DFT results

Compound & Case & Method & Remark & Fermi level at the 0/-1 charge-state crossover, relative to the monolayer WS2 VBM [eV] & Fermi level at the -1/-2 charge-state crossover, relative to the monolayer WS2 VBM [eV] \\
\hline
an S vacancy with added 2 F near the interface of amorphous HfO2 on monolayer WS2 & 1.5 Å into the monolayer WS2 from interface 1 & HSE06+D3(BJ) & one site in one model; includes a wider rearrangement of the stack; this method missed its lab check & 1.37 & 1.95 \\